Calculated properties

Formula & Space group & Method & Formation energy [eV/atom] \\
\hline
ZrSn$_2$S$_3$Se$_3$ & Cm, No. 8 & optB88-vdW & -0.73 \\